DFT results

- unsupported (101) nanosheet comprising 5 cationic layers of t-Hf$_{0.5}$Zr$_{0.5}$O$_{2}$ (P42/nmc), indices based on a 3.6 × 3.6 × 5.2 Å unit cell, layered Hf/Zr ordering, 1 adsorbed HF per face, 45 Å² surface cell: one-shot HSE06 on r2SCAN+rVV10 orbitals and geometries (remark: not checked against measurements; sensitive to the arrangement of H; the k-mesh can miss a band edge) ionisation energy (face with the higher vacuum level) 8.43 eV, ionisation energy (face with the lower vacuum level) 8.35 eV, electron affinity (face with the higher vacuum level) 2.46 eV, electron affinity (face with the lower vacuum level) 2.38 eV, theoretical band gap (counting any surface states) 5.97 eV
- freestanding (101)-oriented HfO$_{2}$ thin film 8 cation layers thick, cut from the ferroelectric orthorhombic Pca2_1 phase, c as the polar axis, uptake of 3 H$_{2}$O per surface plus transfer of 1 H⁺ from the positive to the negative surface, cell area 36 Å²: one-shot HSE06 on r2SCAN+rVV10 orbitals and geometries (remark: not checked against measurements; some molecules are loosely bound and turn easily; sensitive to the arrangement of H; the k-mesh can miss a band edge) ionisation energy (polarization's positive face) 7.59 eV, ionisation energy (polarization's negative face) 6.59 eV, electron affinity (polarization's positive face) 1.90 eV, electron affinity (polarization's negative face) 0.90 eV, theoretical band gap (counting any surface states) 5.69 eV
- a free-standing (010) film of 6 cation layers cut from monoclinic (P21/c) ZrO2, with 4 H2O taken up on each face per 27 Å² cell: one-shot HSE06 on r2SCAN+rVV10 orbitals and geometries (remark: not checked against measurements; some molecules are loosely bound and turn easily; sensitive to the arrangement of H; the k-mesh can miss a band edge) ionisation energy (mean of both faces) 7.67 eV, electron affinity (mean of both faces) 2.21 eV, theoretical band gap (counting any surface states) 5.46 eV
- free-standing rock-salt (Fm-3m) MgO(100) slab with 8 cation layers, lateral cell dimensions optimized, as-cut areas used, no adsorbates: r2SCAN+rVV10 (remark: the same calculation in HSE06 missed its lab check; the k-mesh can miss a band edge) ionisation energy (from the bulk band edge, mean of both faces) 5.39 eV
- free-standing TiO$_{2}$ in the rutile structure (P42/mnm, (101) slab, thickness = 6 cation layers), cell: 2×1, cell area: 50 Å², NH$_{3}$ uptake: 2 per face per cell: r2SCAN+rVV10 (remark: the same calculation in HSE06 missed its lab check; sensitive to the arrangement of H; the k-mesh can miss a band edge) ionisation energy (from the bulk band edge, mean of both faces) 4.63 eV
- isolated slab of 6 cation layers cut parallel to the (100) plane of β-Ga$_{2}$O$_{3}$ (space group C2/m), orientation referred to a 12.2 Å × 3.0 Å × 5.8 Å cell, in-plane strain ε$_{xx}$ = ε$_{yy}$ = -2%, uncovered faces: one-shot HSE06 on r2SCAN+rVV10 orbitals and geometries (remark: this method missed its lab check; the k-mesh can miss a band edge) ionisation energy (from the bulk band edge, mean of both faces) 8.22 eV
- substrate-free Hf$_{0.5}$Zr$_{0.5}$O$_{2}$ film 6 cation layers thick, cut parallel to the (-111) plane of the monoclinic P21/c crystal, Hf and Zr in alternate planes, bare, doped with 1 Sr for Hf and 1 O vacancy per 44 Å² cell, dopants in the second cation layer: r2SCAN+rVV10 (remark: not checked against measurements; includes a move of the O vacancy to the surface; the k-mesh can miss a band edge) ionisation energy (face near the dopants) 6.20 eV, ionisation energy (far face) 6.83 eV, electron affinity (face near the dopants) 2.53 eV, electron affinity (far face) 3.16 eV, theoretical band gap (counting any surface states) 3.67 eV